Simulation summary

According to r2SCAN, Co2NiAl in I-4m2 has a magnetisation of 0.99 T and a spin polarisation at Fermi level of -58 %.